| Compound | Space group | System | Method | Remark | Result |
|---|---|---|---|---|---|
| beta-Si3N4 | P63/m | Bi on Si's site, charge -2, spin 1/2, about Cs symmetry, nucleus: Si with 4 N at 1.67 to 1.78 Å, 3.46 Å from the atom with the most spin, mean of 2 alike | PBEsol on HSE06 geometries | - | N↑ − N↓ in the atom's Voronoi cell 0.008 electrons |
| Si–Si bond-breaking reaction of F⁻ with SiF3-Si(SiH3)(GeH3)2, a cluster model for SiGe, in water | - | microsolvated by 3 extra waters, 1 mol/L etchant, associative route | LC-ωPBE-D3(BJ)/SMD//B3LYP-D4 | this method missed its lab check; no saddle was found, so a constrained structure stands in for it | free energy of the Si–F bond-forming transition state TS1 relative to the isolated reactants at 25 °C 33.1 kJ/mol |
| a single Ni adatom on Rh(111) under 3% of biaxial tension | - | - | transition-state theory on r2SCAN+rVV10 with PBEsol's prefactor | not checked against measurements; the slab's magnetism may be an artefact | adatom hop rate per path along the easy diffusion direction at 25 °C 1.7e+08 s⁻¹; adatom hop rate per path along the easy diffusion direction at 100 °C 1.2e+09 s⁻¹; adatom hop rate per path along the easy diffusion direction at 250 °C 1.2e+10 s⁻¹; adatom hop rate per path along the easy diffusion direction at 400 °C 4.2e+10 s⁻¹ |
| initially clean TiN(100) with 8.4 O atoms added per nm² | - | recoil ejection of TiO from the surface, outward-normal kick to the whole TiO group incl. shared ligands, 5 Ti-N and 1 O-Ti bonds to the surface, Ti 1.80 Å below the highest atom, 0.71 nm² cell, 0 K | r2SCAN meta-GGA | - | mean Bader charge on the bonded Ti neighbors before the kick 2.17 e |
| attack by two HF(aq) on the SiN_x model cluster Si(NHSiH3)2F-NHSiH3 with rupture of the Si–N bond | - | 1 M pre-complexed etchant, +3 explicit H2O, associative route, alternative to the lowest route found | PBE0-D3(BJ)/SMD//B3LYP-D4 | this method missed its lab check; ωB97M-V's Si-N barriers are far below those from measured etch rates | maximum Gibbs energy rise from the reactants or any minimum to a later transition state at 25 °C 59.8 kJ/mol |
| NH2/H-terminated Si(100)-(2×1) (one of each per dimer, all NH2 on the same side of the dimer row) | - | C atom (bonded to H, O and 2 C) of intact adsorbed AlMe2(OiPr), adsorbed at an areal density of 0.85/nm² | r2SCAN on r2SCAN+rVV10 geometries | - | Bader charge on C in the ground state 0.63 e; final-state partial charge on C from Bader analysis, including the charge of the core hole -0.52 e; extra electrons in the adsorbate's Bader volumes with the core hole relative to the ground state (overestimate of charge transfer) 0.09 |
| reaction Ir(C2H4)2(acac)* → Ir(C2H4)2* + acac* on Ir(111) precovered with 7.4 O per nm² | - | 1.61 nm² cell, acac: acetylacetonate | r2SCAN+rVV10//rev-vdW-DF2 | the same calculation in rev-vdW-DF2 missed its lab check on clean surfaces' barriers | intrinsic activation energy of the surface step, from the adsorbed reactant 1.10 eV; energy of the activated complex relative to the reactant in the gas phase -1.20 eV; transition-state energy relative to that on the clean surface, both referenced to the gas phase 1.39 eV |
| a-GaZnO (Ga:Zn = 1:5) | - | O atom (bonded to 4 Zn at 1.91 to 1.98 Å), pristine structure from quench run 6 | r2SCAN with semicore states | such values missed their lab check; a learned potential made the glass | ¹⁷O NMR quadrupolar coupling parameter C_Q 1.01 MHz |
| reaction Al(CH3)3* → Al(CH3)2* + CH3* on the Al/Ir termination of IrAl(110) precovered by CH2CHCH2 at 2.9 per nm² | - | in-plane cell area 1.02 nm² | RPBE//rev-vdW-DF2 | a bond is so stretched that an adsorbate may be little more than its pieces; an adsorbed state may be short-lived; it may split as it lands; no saddle, as the path falls straight to the products | barrier along the proposed path, relative to the adsorbed reactant 0.10 eV |
| diffusion of the pair of substitutional Sb and a vacancy on Si sites along the Σ5 (310)[001] symmetric tilt grain boundary in fluorite CoSi2 | - | - | r2SCAN meta-GGA | not checked against measurements; a lower path may exist | migration energy barrier in the [001] direction 2.82 eV; migration energy barrier in the [1-30] direction 2.88 eV; excess migration barrier over bulk for the easiest direction 0.98 eV; migration barrier in the easiest direction minus the bulk's, plus the segregation energy -1.46 eV |
| hydroxylated monoclinic ZrO2(-111), with 4.5 bridging OH per nm² | - | C atom (bonded to H, C and N; 2.9 Å above the adsorbate-free surface's top heavy atom) of intact adsorbed imidazole, coverage 0.75 per nm² | r2SCAN ΔSCF on r2SCAN+rVV10 geometries | its lab check passed, but had no case like this | C 1s binding energy (referenced to the vacuum level of the adsorbate-free surface, calibrated to one measured line) 291.07 eV |
| α-aluminum oxide | #167 | complex formed by a lanthanum atom occupying an aluminum lattice site and a gallium atom occupying an aluminum lattice site (La(Al)–Ga(Al)), most stable geometry for each charge state | DD-r2SCAN | not checked against measurements | relaxation volume in charge state 0 20.7 Å^3; dE_f/dε for biaxial strain in the (001) plane, tension positive, q = 0 -740 meV/%; dE_f/dε for uniaxial stress ∥ [100] (ε > 0 in tension, q = 0, min. over orientations) -265 meV/%; dE_f/dε for uniaxial stress ∥ [100] (ε > 0 in tension, q = 0, max. over orientations) -259 meV/% |
| a-GaZnO (Ga:Zn = 2:1) | - | O atom (bonded to 2 Ga and 1 Zn at 1.83 to 1.96 Å), pristine structure from quench run 6 | LAK on r2SCAN geometries | such values missed their lab check; a learned potential made the glass | ¹⁷O NMR quadrupolar coupling parameter C_Q 4.85 MHz |
| surface reaction CH3CH(CH3)O_ads → CH3CHCH3_ads + O_ads on Ti5Si3(0001), Si/Ti termination | - | - | harmonic transition-state theory on RPBE//rev-vdW-DF2 | the program warned about an electronic state; an adsorbed atom has sunk below the surface | log₁₀(k_−1/s⁻¹), reverse step, per site with θ = 1 for each reacting adsorbate, T = 300 °C -5.3 |
| fluorinated m-HfO2(-111), F areal density 18.3 × 10¹⁴ cm⁻² | - | top Hf atom (originally bonded to 6 F; already out on the surface, 6.3 Å from its lattice site) carrying 1 tfac (the surface has 1 F fewer; tfac = trifluoroacetylacetonate), rebuilt surface, 1.31 nm² simulation cell | r2SCAN+rVV10 | the surface has many rebuilt forms, and lower ones may exist; the surface is metastable, as it has a lower form | q_Bader(Hf) 2.85 e; total Bader charge of the ligands -0.56 e; displacement of the Hf atom away from the surface -0.13 Å; shortest surface bond of the Hf atom 2.06 Å; residual coordination number of the Hf atom to the surface 3 |
| W2C | P-31m | Be on W's site | PBEsol on r2SCAN geometries | not checked against measurements | Be impurity formation energy, referenced to bulk Be and bulk W 0.88 eV |
| amorphous In-Ga oxide (In:Ga = 1:2) | - | O atom (bonded to 1 In and 2 Ga; 3.57 Å from the defect) at interstitial H (charge -1; as H on metal; nearest metals Ga at 1.7 Å, In at 1.9 Å, Ga at 3.0 Å, Ga at 3.3 Å and In at 3.3 Å) | LAK on r2SCAN geometries | such values missed their lab check; a learned potential made the glass; usually not the lowest form at this charge | ¹⁷O NMR quadrupolar coupling parameter C_Q 4.67 MHz |
| reaction of HBr with Cd(OH)(H2O)2–TeH (model compound for CdTe) that cleaves the Cd–Te linkage in aqueous solution | - | 3 additional explicit water molecules, 1 M preassociated etchant, incoming ligand binds to the metal first | LC-ωPBE-D3(BJ)/SMD//B3LYP-D4 | this method missed its lab check; a structure keeps a stray imaginary mode; includes the metal's uptake of water; the metal may hold too few waters | G_rel of the reactant complex (RC) at 25 °C, with the infinitely separated reactants set to zero -68.9 kJ/mol; free energy of the Cd–Br bond-forming transition state TS1 relative to the isolated reactants at 25 °C -55.6 kJ/mol; Gibbs energy with respect to the infinitely separated reactants of the intermediate with the bond intact and a new group other than water coordinated to the metal at 25 °C -87.8 kJ/mol; free-energy barrier height of TS2 vs. free reactants (Cd–O made, Cd–Te broken), 25 °C -37.6 kJ/mol; product-complex free energy at 25 °C, referenced to the free reactants -45.7 kJ/mol |
| diamond(100)-(2×1), with one H on each dimer atom, after replacing 15.8 H per nm² by Br | - | reaction H(surface) + HBr(g) → Br(surface) + H2(g), 1.01 nm² cell | HSE06//r2SCAN+rVV10 | r2SCAN+rVV10 missed its lab check on metals; a rebuilt layer, which a real surface needn't reach | mean reaction energy between zero coverage and this coverage 2.54 eV; mean energy change of the reaction on going from 11.9 nm⁻² to this coverage 3.58 eV |
| gallium nitride | - | complex formed by hydrogen in an interstitial position and a tin atom occupying a gallium lattice site (H(i)–Sn(Ga)), total spin moment of 1 μB in the +1 charge state and 0 μB in the 0 charge state, with a metastable structure in the 0 charge state | DD-r2SCAN | one charge is never the lowest (negative U); such values missed their lab check | emission linewidth at 0 K for hole capture by the 0 charge state 0.44 eV |
| gas-phase ion-pair formation e⁻ + PtF(acac) → Pt(acac)⁺ + F⁻ + e⁻ | - | acac: acetylacetonato | PBE0-D3(BJ)//ωB97X-D3(BJ) | not checked against measurements | thermodynamic threshold (T = 0 K) 8.12 eV |
| gas-phase ligand exchange PtH(CH3)(cod) + AlH3 ⟶ PtH2(cod) + AlH2(CH3) | - | cod: 1,5-cyclooctadiene | PBE0-D3(BJ)//ωB97X-D3(BJ) | not checked against measurements | ΔH of reaction at 298 K -45.1 kJ/mol |
| IGZO | - | oxygen recoil atom, layered, Ga/Zn-ordered structure, axes b < a < c, bonded to 3 In and 1 Zn, 182-atom cell at 0 K, kicked along [0.54 -0.85 1], 38° from pointing at a bonded neighbour, on a line that passes 0.7 Å from the O atom 4.7 Å ahead, one trajectory after a recoil of 18.8 eV | r2SCAN molecular dynamics | may be off, as a trajectory didn't conserve energy well | PKA displacement at t = 28.63 fs 2.78 Å; PKA displacement at t = 41.47 fs 3.38 Å; PKA displacement at t = 63.05 fs 3.45 Å; PKA displacement at t = 94.76 fs 3.50 Å; PKA displacement at t = 138.74 fs 3.29 Å; PKA displacement at t = 209.11 fs 3.63 Å |
| homogeneous gas-phase protolytic reaction between HfH3F and H2 producing HfH4 and HF | - | - | collision-limit rate theory on r2SCAN-D4//ωB97X-D3(BJ) | the same calculation in ωB97M-V missed its lab check on rates; no saddle was found, and the real rate may be far lower | upper-bound log₁₀[k∞(100 °C)/(cm³ molec⁻¹ s⁻¹)] -44.5; upper-bound log₁₀[k∞(200 °C)/(cm³ molec⁻¹ s⁻¹)] -36.9; upper-bound log₁₀[k∞(300 °C)/(cm³ molec⁻¹ s⁻¹)] -32.0; upper-bound log₁₀[k∞(400 °C)/(cm³ molec⁻¹ s⁻¹)] -28.6 |